First-principles data

Compound & Symmetry & Method & Cell volume per atom [A^3/atom] \\
\hline
CSi2 & P3m1 & MACE-MPA-0 (machine-learned potential) & 13 \\